At the HSE06 hybrid DFT level, a mercury dopant on an aluminum site (Hg_{Al}) (site 1 of 2) in TiNbAl2 (space group I-4m2) (1 in 18) shows a density of states within about 0.4 eV of the Fermi level of 0.464 states/eV per atom.